DFT results

When the band of the wag of SiH2 bonded to C and Si (mixed with the rock of CH3 bonded to Si; one mode per cell) at the reacting site after the step SiH3CH3(g) → SiH2CH3* + H* (at the two atoms of one dimer (bare Si and bare Si)) on clean Si(001)-(2×1) surface (in-plane cell area of 2.4 nm²) is calculated with rev-vdW-DF2 (remark: not checked against measurements; the product may have lower forms), the IR band intensity per simulation cell (electric field along the surface normal) is 7.4 km/mol.
We ran rev-vdW-DF2 on the band of the O-H stretch of OH bonded to Si (2 modes per cell) at the reacting site before the step O-H* + Hf(MeCp)2Me(OMe) → O-Hf(MeCp)2(OMe)* + CH4 on SiO2(101) (α-cristobalite, 4.9 single silanols/nm²) (in-plane cell area of 1.6 nm²) (remark: not checked against measurements) and found that its IR band intensity per simulation cell (electric field along the surface normal) is 6.0 km/mol.